Relaxed structures from a DFT study of N on O's site near the interface of amorphous HfO2 on amorphous InGaZn4O7

They can include metastable forms and reference structures, such as a clean host or a free molecule. Learned potentials proposed many of the starting structures, and made any amorphous part.

A periodic cell (Ga11Hf40In11NO156Zn44, charge +3, net moment 2 μB), relaxed in r2SCAN:
263
Lattice="11 0 0 0 11 0 0 0 26.5684" pbc="T T T"
O 5.084 3.298 0.217
O 4.638 0.67 0.52
O 10.862 7.008 0.643
O 3.043 6.652 0.662
In 1.32 2.683 0.795
Zn 10.878 10.937 0.86
O 9.648 9.474 1.041
O 6.281 9.111 1.057
O 1.848 9.925 1.1
Zn 7.256 7.294 1.216
O 1.489 4.633 1.405
Zn 5.914 2.007 1.472
O 6.178 5.695 1.469
Zn 2.727 8.353 1.669
In 7.903 10.429 1.675
Zn 3.25 0.188 1.859
O 10.725 1.659 1.912
Zn 4.36 5.967 2.008
O 7.673 1.434 2.257
Zn 10.133 7.925 2.254
O 2.508 1.905 2.394
Ga 9.169 2.395 2.743
O 8.834 4.172 2.68
Zn 6.863 4.472 2.791
O 5.48 3.157 2.932
O 8.336 7.394 2.853
O 4.107 7.759 2.894
Zn 5.452 9.032 2.94
Zn 1.388 5.225 3.191
Zn 0.869 1.883 3.641
O 3.401 5.396 3.639
O 6.969 10.016 3.628
O 4.028 10.556 3.643
O 0.069 6.571 3.656
In 3.61 3.206 3.753
O 10.27 9.221 3.964
In 8.97 5.784 4.151
Zn 5.731 0.401 4.392
O 1.584 3.568 4.362
O 9.889 1.886 4.45
O 2.177 8.411 4.541
Zn 8.236 8.83 4.626
O 7.078 4.889 4.707
Ga 3.511 6.969 4.73
Zn 10.164 10.985 4.732
Ga 0.398 7.996 4.807
O 1.337 0.39 5.012
Ga 2.8 10.116 4.994
O 4.802 2.024 5.131
Zn 6.202 3.357 5.425
O 5.047 7.432 5.632
O 8.239 7.241 5.708
O 10.008 4.994 5.843
Zn 0.984 4.7 5.889
Zn 9.495 3.107 6.065
Zn 6.486 6.163 6.139
O 8.884 10.376 6.073
O 2.371 6.098 6.234
O 6.04 10.866 6.316
Ga 1.175 1.389 6.611
O 0.08 7.905 6.599
O 7.722 2.426 6.674
Zn 5.373 9.011 6.72
O 3.436 9.777 6.712
Ga 7.694 0.524 6.914
Zn 4.627 1.192 6.856
O 0.407 3.019 6.885
O 5.307 4.519 6.867
In 9.428 6.573 7.345
Zn 10.213 9.575 7.375
O 2.789 1.239 7.466
Zn 3.674 5.259 7.518
O 0.072 0.332 7.656
Zn 1.838 7.516 7.672
O 7.612 5.508 7.961
O 6.342 8.324 8.297
In 6.568 3.634 8.379
Ga 2.679 10.484 8.403
O 5.23 2.003 8.523
O 7.716 0.268 8.721
Zn 0.621 3.869 8.7
O 10.73 5.596 8.706
O 9.406 8.392 8.733
O 1.466 9.115 8.746
O 3.434 6.887 8.836
O 2.582 4.155 8.884
Zn 3.293 2.362 9.224
Ga 0.252 0.918 9.418
Zn 4.634 8.336 9.389
O 4.215 10.241 9.519
Zn 5.776 0.527 9.615
In 6.745 6.424 9.611
O 2.042 0.733 9.842
O 10.728 2.59 9.849
In 7.712 9.331 9.77
O 5.328 4.883 9.999
In 10.961 8.941 10.289
Zn 8.285 1.37 10.395
O 7.375 3.129 10.38
O 10.118 10.862 10.353
In 3.283 5.481 10.461
Ga 10.319 5.897 10.458
O 6.068 7.991 10.804
O 8.462 6.105 10.858
O 4.049 2.111 11.047
O 0.598 7.107 10.999
O 6.941 10.977 11.082
Zn 5.582 3.35 11.341
O 8.949 8.849 11.476
In 3.371 10.989 11.482
Zn 8.447 4.25 11.62
O 10.455 4.544 11.728
Zn 10.829 2.612 11.821
O 1.627 9.781 11.885
O 2.292 4.58 12.111
O 3.745 6.872 12.077
Zn 2.113 7.938 12.096
Zn 9.373 10.623 12.204
O 9.112 1.612 12.251
Zn 2.765 2.647 12.467
Zn 8.308 7.366 12.521
Ga 5.192 7.958 12.507
O 4.724 9.734 12.521
Zn 6.368 10.78 12.928
O 1.015 1.787 13.137
O 5.168 4.017 13.141
Zn 0.598 5.478 13.066
O 6.533 7.037 13.408
O 3.76 0.938 13.457
Zn 1.057 10.805 13.549
O 8.213 4.111 13.555
Zn 3.528 5.137 13.607
O 1.403 7.201 13.724
O 6.563 1.61 13.755
Ga 8.287 2.273 13.818
O 9.577 6.661 13.836
O 10.229 9.999 13.831
Zn 6.5 5.076 13.987
Zn 10.736 8.145 14.289
O 7.166 9.599 14.279
O 3.009 3.211 14.427
Zn 4.075 10.327 14.638
Hf 4.859 2.249 14.686
O 0.005 4.322 14.666
O 4.502 8.336 14.744
O 2.099 9.972 15.007
O 9.309 1.489 15.124
Hf 1.181 2.773 15.076
Hf 9.308 5.281 15.322
Hf 8.766 10.34 15.341
O 3.146 5.872 15.397
Hf 2.564 7.807 15.367
Hf 6.519 7.865 15.49
O 7.295 5.913 15.609
O 4.82 0.72 16.048
O 5.219 3.82 15.985
O 0.644 7.911 16.108
O 8.491 8.34 16.062
O 8.277 3.76 16.219
O 0.812 1.266 16.276
O 7.61 0.423 16.603
O 10.287 10.007 16.584
O 1.991 3.497 16.841
O 5.342 6.496 16.999
O 5.92 9.055 17.033
Hf 1.313 10.326 16.994
Hf 3.534 4.796 17.093
O 9.835 6.014 17.13
Hf 8.854 2.041 17.174
O 2.891 8.74 17.199
Hf 6.674 4.656 17.342
Hf 10.086 8.034 17.388
Hf 5.899 0.029 17.685
O 10.318 3.475 18.055
Hf 4.493 7.902 18.179
O 2.08 0.559 18.346
Hf 1.021 2.238 18.344
O 7.321 2.769 18.281
O 10.143 0.966 18.365
O 4.97 4.215 18.482
O 3.05 6.22 18.454
O 0.339 9.302 18.652
O 7.731 5.787 18.759
O 8.77 8.578 18.89
O 4.73 9.845 18.979
O 7.482 0.128 19.087
O 5.204 1.434 19.245
Hf 9.658 5.065 19.164
O 2.333 3.707 19.3
O 0.352 6.701 19.385
Hf 9.377 10.526 19.596
O 5.595 7.295 19.842
Hf 4.237 3.171 20.049
Hf 1.869 5.529 20.166
Hf 7.677 7.489 20.173
Hf 7.213 1.91 20.256
O 0.557 1.928 20.445
O 8.645 3.567 20.366
Hf 1.089 8.637 20.383
Hf 4.393 10.899 20.598
O 10.94 4.559 20.774
O 2.452 10.131 20.772
O 8.963 1.037 20.9
O 9.016 6.29 20.94
O 2.707 7.407 20.86
O 3.3 1.617 20.99
O 10.946 10.244 21.096
O 5.938 3.328 21.174
O 3.599 4.788 21.341
O 8.465 9.388 21.272
O 6.185 0.495 21.517
Hf 9.968 2.684 21.54
Hf 1.544 0.749 21.669
Hf 4.733 7.282 21.716
O 4.927 9.298 21.776
O 0.043 7.821 22.057
O 6.838 7.772 22.094
O 1.429 5.646 22.41
Hf 10.213 5.782 22.49
Hf 6.869 9.867 22.465
O 7.977 2.519 22.792
O 1.833 2.701 22.942
O 5.724 5.829 22.864
Hf 6.575 4 23.016
Hf 10.11 9.8 22.986
O 10.963 0.946 23.06
O 3.415 0.286 23.154
O 10.387 3.799 23.249
Hf 2.909 4.313 23.198
Hf 1.593 7.472 23.426
O 3.624 7.54 23.447
O 1.416 9.552 23.373
O 8.319 5.428 23.511
O 8.389 10.832 23.52
O 4.698 3.432 23.806
O 8.985 8.182 23.786
Hf 7.181 7.091 24.086
N 3.107 0.429 24.333
O 6.309 9.028 24.356
Hf 0.499 2.35 24.53
O 10.907 6.52 24.482
O 5.772 0.892 24.622
Hf 7.872 1.416 24.632
O 2.623 5.612 24.789
Zn 9.208 4.084 24.946
O 7.235 3.565 25.073
O 10.669 9.745 25.098
O 9.601 2.047 25.27
Hf 4.346 2.191 25.4
O 5.673 6.425 25.419
Hf 3.897 7.254 25.445
O 1.724 7.929 25.447
Hf 1.79 9.987 25.416
O 2.439 2.864 25.487
Hf 9.884 7.995 25.691
O 0.111 4.057 25.808
O 3.871 9.246 25.859
Hf 5.727 10.23 25.905
O 8.101 7.198 26.026
O 0.978 0.853 26.057
O 7.528 0.168 26.297
Zn 6.223 4.755 26.297
Hf 1.162 5.775 26.322

A periodic cell (Ga11Hf40In11NO156Zn44, charge +2, net moment 1 μB), relaxed in r2SCAN:
263
Lattice="11 0 0 0 11 0 0 0 26.5684" pbc="T T T"
O 1.347 0.328 0.052
O 4.286 8.753 0.232
O 0.135 6.867 0.278
Zn 5.537 1.822 0.747
O 3.009 6.437 0.741
O 7.119 8.879 0.745
O 9.951 9.149 0.936
In 1.401 2.189 1.035
Zn 7.346 6.914 0.999
O 6.188 5.362 1.306
Zn 0.366 10.367 1.459
O 5.2 0.04 1.563
O 1.25 4.229 1.571
Zn 2.939 8.223 1.706
Zn 4.501 5.913 2.024
Zn 10.368 7.311 1.955
O 10.894 1.278 2.223
In 8.359 9.637 2.264
O 1.928 9.665 2.289
Zn 3.442 10.856 2.384
O 5.643 2.682 2.492
O 8.559 7.017 2.547
O 2.723 1.682 2.586
Zn 6.953 4.085 2.608
O 8.044 0.737 2.683
O 8.884 3.788 2.763
Ga 9.312 2.027 2.947
O 4.234 7.564 3.042
Zn 1.506 4.979 3.281
Zn 6.135 0.757 3.37
O 3.535 5.176 3.596
O 0.167 6.426 3.583
In 3.874 3.061 3.694
Zn 1.058 1.728 3.838
Zn 5.373 8.799 3.885
O 7.047 9.595 3.881
O 10.105 9.178 3.979
In 8.981 5.593 4.09
O 4.199 10.4 4.201
O 1.811 3.395 4.509
O 7 4.838 4.493
O 10.063 1.795 4.694
Ga 3.519 6.787 4.737
Ga 0.348 7.94 4.679
O 2.173 8.21 4.7
Zn 10.237 10.884 4.905
O 5.186 2.007 4.96
O 1.34 0.189 5.165
Zn 8.245 8.854 5.186
Ga 2.764 9.904 5.187
Zn 6.454 3.332 5.526
O 5.091 7.449 5.587
O 8.258 7.043 5.697
O 10.084 4.91 5.809
Zn 1.089 4.601 5.922
Zn 6.501 6.099 6.047
Zn 9.629 3.028 6.194
O 2.487 5.98 6.226
O 8.96 10.313 6.287
O 0.082 7.849 6.514
Zn 4.751 1.135 6.62
O 6.074 10.741 6.598
Ga 1.261 1.349 6.663
O 7.819 2.398 6.76
Zn 5.346 8.972 6.83
O 5.419 4.553 6.857
O 3.291 9.38 6.934
Ga 7.705 0.485 7.003
O 0.54 2.996 6.983
In 9.507 6.494 7.339
O 2.943 1.074 7.359
Zn 2.01 7.658 7.502
Zn 10.434 9.497 7.523
Zn 3.755 5.221 7.556
O 0.093 0.363 7.692
O 7.724 5.43 8.031
O 6.392 8.254 8.344
O 5.276 1.997 8.418
In 6.618 3.625 8.423
Ga 2.672 10.432 8.459
O 10.779 5.575 8.736
O 1.338 9.127 8.742
O 7.795 0.289 8.814
Zn 0.704 3.88 8.77
O 3.459 6.907 8.819
O 9.437 8.327 8.786
O 2.663 4.128 8.884
Zn 3.391 2.323 9.132
Ga 0.245 0.945 9.441
Zn 4.657 8.325 9.448
Zn 5.767 0.505 9.534
In 6.776 6.438 9.59
O 4.199 10.215 9.579
O 2.063 0.774 9.783
O 10.696 2.617 9.823
In 7.745 9.335 9.788
O 5.335 4.913 9.989
O 7.358 3.152 10.433
In 3.288 5.526 10.443
In 10.968 8.951 10.386
O 10.156 10.882 10.409
Zn 8.223 1.379 10.452
Ga 10.299 5.942 10.45
O 6.07 7.993 10.841
O 8.454 6.16 10.881
O 4.069 2.119 11.003
O 0.575 7.107 11.093
O 6.865 10.981 11.08
Zn 5.562 3.374 11.341
In 3.338 0.02 11.492
O 8.94 8.896 11.512
Zn 8.421 4.309 11.628
O 10.414 4.583 11.719
Zn 10.761 2.662 11.767
O 1.596 9.814 11.895
O 2.272 4.625 12.058
O 3.72 6.901 12.091
Zn 2.104 7.991 12.179
Zn 9.384 10.672 12.226
O 9.068 1.641 12.274
Zn 2.742 2.703 12.357
Zn 8.275 7.415 12.535
Ga 5.173 7.981 12.523
O 4.672 9.751 12.571
Zn 6.335 10.814 12.918
O 1.018 1.862 12.958
Zn 0.565 5.513 13.035
O 5.133 4.05 13.135
O 3.712 0.981 13.429
O 6.518 7.072 13.417
O 8.167 4.164 13.557
Zn 3.486 5.178 13.573
Zn 1.024 10.922 13.652
O 6.519 1.652 13.752
Ga 8.237 2.327 13.819
O 1.371 7.184 13.77
O 9.529 6.731 13.872
O 10.189 10.037 13.856
Zn 6.458 5.13 13.957
Zn 10.729 8.194 14.292
O 7.11 9.63 14.269
O 2.951 3.26 14.371
Hf 4.789 2.281 14.644
O 10.921 4.341 14.619
Zn 4.045 10.309 14.577
O 4.475 8.28 14.752
Hf 1.13 2.769 14.944
O 2.139 9.8 14.867
O 9.264 1.583 15.147
Hf 9.266 5.325 15.31
Hf 8.695 10.381 15.33
O 3.092 5.821 15.386
Hf 2.543 7.776 15.408
Hf 6.466 7.897 15.502
O 0.931 0.956 15.597
O 7.237 5.957 15.592
O 4.728 0.752 16.004
O 5.104 3.84 15.999
O 0.607 8.009 16.14
O 8.424 8.412 16.102
O 8.174 3.842 16.218
O 7.504 0.503 16.536
O 10.207 10.075 16.573
O 1.823 3.401 16.786
Hf 1.266 10.363 16.827
O 5.33 6.612 16.995
O 5.831 9.153 17.007
Hf 8.71 2.125 17.144
Hf 3.386 4.704 17.056
O 9.78 6.097 17.116
O 2.842 8.858 17.186
Hf 6.555 4.774 17.319
Hf 10.059 8.122 17.42
Hf 5.798 0.104 17.635
O 10.216 3.566 18.008
O 1.917 0.774 18.054
Hf 4.413 8.004 18.149
O 2.935 6.288 18.249
O 10.102 1.104 18.273
O 7.185 2.873 18.257
Hf 0.897 2.386 18.454
O 4.857 4.304 18.475
O 0.235 9.527 18.614
O 7.625 5.917 18.722
O 8.705 8.734 18.897
O 7.404 0.277 19.005
O 4.686 9.946 18.981
Hf 9.526 5.162 19.095
O 5.039 1.562 19.241
O 2.291 3.844 19.227
O 0.314 6.991 19.275
Hf 9.319 10.675 19.509
O 5.583 7.45 19.775
Hf 1.833 5.764 20
Hf 4.144 3.309 20.076
Hf 7.119 2.026 20.197
Hf 7.619 7.656 20.161
O 8.545 3.719 20.312
Hf 1.024 8.856 20.293
O 0.603 2.079 20.477
O 2.341 10.421 20.488
Hf 4.297 0.052 20.567
O 10.938 4.752 20.59
O 2.742 7.695 20.555
O 8.879 1.192 20.779
O 8.995 6.462 20.837
O 3.64 5.183 21.044
O 10.816 10.44 21.03
O 5.892 3.47 21.103
O 3.262 1.739 21.262
O 8.307 9.587 21.311
Hf 9.94 2.802 21.43
O 6.115 0.606 21.482
Hf 4.655 7.471 21.576
Hf 1.472 0.754 21.791
O 4.705 9.481 21.857
O 10.913 8.101 21.958
O 6.701 7.954 22.081
O 1.446 6.014 22.216
Hf 10.267 5.971 22.335
Hf 6.637 10.018 22.584
O 5.581 5.935 22.717
O 10.659 1.309 22.829
O 7.963 2.644 22.766
Hf 9.789 9.997 22.824
Hf 6.635 4.154 22.898
O 1.688 9.823 22.897
O 10.399 4.019 23.02
Hf 3.301 5.078 23.069
O 2.17 3.504 23.336
O 8.233 5.611 23.294
O 3.518 7.279 23.327
Hf 1.506 7.824 23.32
O 8.153 0.008 23.585
O 4.758 3.655 23.617
O 1.879 1.165 23.888
O 8.751 8.424 23.858
O 4.708 0.672 24.045
Hf 7.048 7.196 24.057
O 10.925 6.845 24.213
Hf 0.311 2.767 24.351
O 6.111 9.064 24.47
Hf 3.511 2.371 24.607
Hf 8.007 1.728 24.674
O 10.811 9.734 24.671
O 7.245 3.724 25.029
O 2.617 5.622 24.952
Hf 1.823 10.449 24.96
N 4.082 0.188 25.148
Zn 8.892 4.891 25.162
O 2.136 8.452 25.189
O 9.782 1.887 25.348
O 5.606 6.369 25.339
O 10.664 4.383 25.574
Hf 3.803 7.256 25.573
Hf 9.949 8.063 25.574
O 1.835 3.043 25.788
O 8.335 6.745 25.802
O 6.797 0.847 26.034
Zn 5.761 4.511 26.115
O 4.524 3.022 26.233
Hf 1.252 5.255 26.43
Hf 5.793 10.022 26.363

A periodic cell (Ga11Hf40In11NO156Zn44, charge +2, net moment 1 μB), relaxed in r2SCAN:
263
Lattice="11 0 0 0 11 0 0 0 26.5684" pbc="T T T"
O 5.006 3.138 0.061
O 4.685 0.594 0.574
O 3.019 6.544 0.639
O 10.831 7.015 0.617
In 1.361 2.654 0.759
O 9.665 9.482 1.043
Zn 10.909 10.941 0.975
O 6.372 9.095 1.077
O 1.833 9.973 1.093
Zn 7.246 7.256 1.205
Zn 5.872 2.001 1.399
O 1.413 4.596 1.399
O 6.163 5.652 1.437
Zn 2.924 8.413 1.43
In 7.915 10.46 1.652
Zn 3.273 0.186 1.868
O 10.738 1.672 1.948
Zn 4.356 5.96 1.996
Zn 10.131 7.92 2.239
O 7.663 1.456 2.256
O 2.514 1.903 2.392
Ga 9.167 2.396 2.75
O 8.838 4.173 2.693
O 5.446 3.182 2.847
Zn 6.868 4.452 2.775
O 8.34 7.373 2.849
O 4.123 7.777 2.852
Zn 5.491 9.03 2.914
Zn 1.393 5.228 3.171
Zn 0.877 1.901 3.64
O 3.394 5.414 3.634
O 6.992 10.026 3.635
In 3.62 3.214 3.735
O 0.075 6.573 3.655
O 4.047 10.565 3.66
O 10.274 9.227 3.964
In 8.975 5.782 4.148
Zn 5.757 0.407 4.377
O 1.602 3.574 4.37
O 9.884 1.892 4.467
O 2.192 8.42 4.583
Zn 8.244 8.823 4.605
O 7.07 4.897 4.696
Ga 3.523 7.002 4.687
Zn 10.166 10.992 4.731
Ga 0.409 8.002 4.796
O 1.346 0.398 5.015
Ga 2.815 10.129 4.995
O 4.84 2.045 5.111
Zn 6.219 3.374 5.442
O 5.049 7.447 5.62
O 8.237 7.245 5.71
O 10.012 5 5.845
Zn 0.994 4.712 5.884
Zn 9.506 3.112 6.069
Zn 6.486 6.177 6.127
O 8.895 10.387 6.082
O 2.373 6.104 6.241
O 6.051 10.881 6.317
Ga 1.185 1.399 6.608
O 0.078 7.911 6.591
O 7.732 2.438 6.692
Zn 5.385 9.023 6.715
O 3.456 9.801 6.719
Zn 4.636 1.206 6.837
Ga 7.704 0.533 6.918
O 0.415 3.028 6.889
O 5.32 4.536 6.879
In 9.435 6.579 7.341
Zn 10.221 9.581 7.368
O 2.802 1.259 7.462
Zn 3.678 5.272 7.512
O 0.091 0.336 7.659
Zn 1.852 7.526 7.652
O 7.624 5.515 7.971
O 6.348 8.334 8.3
In 6.58 3.642 8.388
Ga 2.692 10.494 8.401
O 5.241 2.009 8.516
O 7.726 0.273 8.726
Zn 0.632 3.877 8.701
O 10.728 5.596 8.709
O 9.416 8.4 8.734
O 1.482 9.117 8.739
O 3.448 6.893 8.841
O 2.592 4.161 8.887
Zn 3.307 2.369 9.22
Ga 0.264 0.923 9.42
Zn 4.642 8.342 9.396
O 4.225 10.247 9.523
Zn 5.786 0.532 9.611
In 6.753 6.431 9.617
O 2.055 0.736 9.839
In 7.72 9.335 9.774
O 10.742 2.594 9.853
O 5.341 4.885 10.008
In 10.974 8.945 10.281
Zn 8.293 1.368 10.407
O 7.385 3.128 10.387
O 10.134 10.867 10.36
In 3.296 5.486 10.463
Ga 10.324 5.9 10.462
O 6.075 7.995 10.813
O 8.469 6.107 10.866
O 4.059 2.114 11.046
O 0.605 7.111 10.995
O 6.945 10.98 11.084
Zn 5.591 3.35 11.349
O 8.959 8.851 11.478
In 3.384 10.99 11.485
Zn 8.454 4.252 11.629
O 10.462 4.545 11.731
Zn 10.834 2.611 11.826
O 1.638 9.781 11.88
O 2.302 4.58 12.112
O 3.753 6.877 12.078
Zn 2.117 7.937 12.098
Zn 9.39 10.62 12.215
O 9.12 1.607 12.262
Zn 2.771 2.644 12.468
Zn 8.32 7.371 12.53
Ga 5.2 7.958 12.527
O 4.74 9.738 12.524
Zn 6.387 10.778 12.937
O 1.023 1.781 13.133
O 5.174 4.016 13.146
Zn 0.601 5.472 13.076
O 6.55 7.033 13.412
O 3.766 0.936 13.457
O 8.216 4.104 13.558
Zn 3.531 5.125 13.616
Zn 1.068 10.802 13.552
O 1.412 7.194 13.723
O 6.57 1.609 13.76
Ga 8.297 2.267 13.835
O 9.589 6.654 13.84
O 10.242 9.991 13.84
Zn 6.505 5.073 13.995
Zn 10.745 8.136 14.308
O 7.191 9.594 14.281
O 3.011 3.202 14.426
Zn 4.088 10.319 14.637
Hf 4.864 2.247 14.693
O 0.006 4.31 14.666
O 4.519 8.323 14.729
O 2.115 9.951 14.991
O 9.321 1.485 15.139
Hf 1.185 2.762 15.087
Hf 9.311 5.271 15.328
O 3.154 5.858 15.402
Hf 2.58 7.793 15.367
Hf 8.784 10.33 15.362
Hf 6.539 7.86 15.504
O 7.302 5.904 15.612
O 4.829 0.714 16.047
O 5.219 3.813 15.99
O 0.662 7.885 16.112
O 8.508 8.327 16.076
O 8.276 3.749 16.22
O 0.833 1.233 16.252
O 7.617 0.42 16.606
O 10.309 9.981 16.59
O 1.993 3.478 16.844
O 5.357 6.505 17
O 5.932 9.061 17.032
Hf 1.339 10.319 16.988
Hf 3.525 4.782 17.111
O 9.838 6 17.127
Hf 8.852 2.043 17.198
O 2.914 8.745 17.181
Hf 6.675 4.654 17.358
Hf 10.123 8.013 17.418
Hf 5.905 0.041 17.699
O 10.33 3.463 18.05
Hf 4.503 7.905 18.178
O 2.122 0.559 18.323
O 7.327 2.787 18.301
O 10.166 0.957 18.359
Hf 1.03 2.214 18.379
O 3.046 6.229 18.442
O 4.966 4.218 18.487
O 0.382 9.3 18.645
O 7.733 5.791 18.756
O 8.791 8.587 18.898
O 4.74 9.848 18.979
O 7.496 0.166 19.087
O 5.19 1.442 19.242
Hf 9.659 5.058 19.166
O 2.338 3.713 19.288
O 0.329 6.708 19.349
Hf 9.381 10.538 19.604
O 5.595 7.314 19.844
Hf 4.228 3.169 20.063
Hf 1.86 5.54 20.163
Hf 7.678 7.508 20.185
Hf 7.234 1.93 20.306
O 8.691 3.559 20.367
Hf 1.094 8.666 20.392
O 0.622 1.881 20.46
Hf 4.395 10.914 20.598
O 10.967 4.563 20.755
O 2.705 7.427 20.843
O 2.46 10.151 20.794
O 8.993 1.047 20.902
O 9.009 6.291 20.935
O 3.331 1.62 21.073
O 5.939 3.368 21.139
O 10.938 10.251 21.086
O 3.57 4.804 21.325
O 8.437 9.402 21.272
O 6.19 0.492 21.502
Hf 10.052 2.674 21.523
Hf 4.715 7.301 21.717
Hf 1.595 0.716 21.805
O 4.887 9.33 21.808
O 0.024 7.836 22.039
O 6.814 7.792 22.085
O 1.411 5.694 22.397
Hf 10.197 5.795 22.495
Hf 6.83 9.874 22.501
O 7.899 2.493 22.742
O 5.694 5.844 22.835
O 1.681 2.807 22.87
Hf 10.068 9.798 22.949
Hf 6.539 4.001 23.012
O 10.911 0.973 23.056
O 10.311 3.827 23.23
Hf 2.866 4.313 23.188
O 1.37 9.606 23.326
Hf 1.579 7.518 23.423
O 3.183 0.757 23.5
O 8.287 5.435 23.5
O 3.611 7.566 23.455
O 8.368 10.825 23.513
O 4.658 3.421 23.728
O 8.943 8.171 23.761
Hf 7.15 7.076 24.079
O 6.241 8.979 24.361
O 5.808 0.812 24.538
Hf 0.425 2.396 24.524
O 10.893 6.56 24.466
Hf 7.838 1.418 24.609
N 3.217 0.131 24.662
O 2.572 5.602 24.768
O 7.201 3.551 25.035
Zn 9.148 4.112 24.952
O 10.603 9.746 25.041
Hf 4.255 2.006 25.197
O 9.544 2.093 25.273
O 2.368 2.831 25.392
O 5.669 6.332 25.393
Hf 3.905 7.169 25.434
O 1.741 7.957 25.44
Hf 1.652 10.009 25.451
Hf 9.842 7.999 25.671
O 0.06 4.099 25.779
Hf 5.687 10.199 25.926
O 8.077 7.185 26.009
O 0.862 0.886 26.06
O 3.997 9.008 26.232
O 7.495 0.16 26.281
Zn 6.095 4.642 26.284
Hf 1.134 5.772 26.321
